Computed values

AlIn2GaAs2P2 in Cmm2 | HSE06 (remark: doubtful: it includes the strain energy of another functional's geometry) | mixing enthalpy with respect to P-42m AlIn2GaAs4 and P-42m AlIn2GaP4: 6.508 meV per atom